Simulation summary

Formula	Space group	Case	Method	Remark	Result
titanium(III) nitride	Fm-3m, No. 225	pure shear stress on the (111) plane in the [1-10] direction	r²SCAN	not checked against measurements; approximate; only a few wavevectors were tested	true stress at the first instability (by a soft phonon) 31.0 GPa; engineering shear strain at the first instability 17.7 %
cobalt metal	P6$_3$/mmc, No. 194	pure shear stress on the (0001) plane in the [2-1-10] direction	GGA-PBEsol	not checked against measurements; approximate; only a few wavevectors were tested	true stress at the first instability (an elastic one) 9.45 GPa; engineering shear strain at the first instability 10.6 %